Crystal; Symmetry; System; Functional; Remark; E_form [eV atom⁻¹]; lab value
InGaAl2N4; P-42m; -; PBE+D2; doubtful: it includes the strain energy of another functional's geometry; -0.9; -
NiAg2Al5; Pmm2; -; r²SCAN; doubtful: it includes the strain energy of another functional's geometry; -0.1; -
ordered Hf0.5Zr0.5O2; P-4m2; -; MACE-MPA-0 (machine-learned potential); -; -3.6; -
V4GeSn3; P2/m; -; PBEsol; -; 0.3; -
In2GaAlO6; Cm; -; LDA; -; -2.2; -
GaAlNAs; P3m1; -; SCAN; doubtful: it includes the strain energy of another functional's geometry; -0.4; -
InBSb2; P-4m2; -; PBE; -; 0.4; -
RbLiNb2O6; R3; -; MACE-MPA-0+D3(BJ) (machine-learned potential); -; -2.6; -
CoSeO3F; P2_1/c; -; PBE+U; -; -1.5; -
Ta2W3C2N3; Pm; -; optB86b-vdW; doubtful: it includes the strain energy of another functional's geometry; -0.7; -
Na3SbS3; R3c; -; PBEsol; -; -0.9; -
Al4N3P; P-6m2; -; r2SCAN+D3(BJ); doubtful; -0.3; -
AlB5As6; Amm2; -; LDA; doubtful: it includes the strain energy of another functional's geometry; 0.5; -
4H-SiC; P6_3mc; started as P63mc; PET-MAD-S 1.6 (machine-learned potential); -; -0.3; formation enthalpy = -66.6 kJ/mol, or -0.345 eV/atom (4H)
InSbSeTe2; R3m; -; r2SCAN+rVV10+SOC; -; -0.3; -
ordered Si0.5Ge0.5O2; P-4m2; -; PBE; doubtful: it includes the strain energy of another functional's geometry; -2.0; -
Mn2ZnS3; C2/c; -; PET-OMat-S (machine-learned potential); not the ground state; -0.5; -
WHfO4; Cmmm; -; r²SCAN; doubtful: it includes the strain energy of another functional's geometry; -2.7; -
GeSb2Te4; I-4m2; -; AM05; doubtful: it includes the strain energy of another functional's geometry; 0.0; GeSb2Te4 (phase not stated): formation enthalpy = -0.136 eV/atom
CdAlS2Cl; P2/m; -; MS2; doubtful: it includes the strain energy of another functional's geometry; -0.8; -
Cr3PbP; P-421m; -; LDA; doubtful: it includes the strain energy of another functional's geometry; 0.4; -
CuZn2O3; Cm; -; RPBE; doubtful; -1.0; -
PbSiN2; P3m1; -; PET-MAD-S 1.6 (machine-learned potential); doubtful: it includes the strain energy of another functional's geometry; -0.2; -
WCo; P-6m2; -; SCAN; -; 0.4; -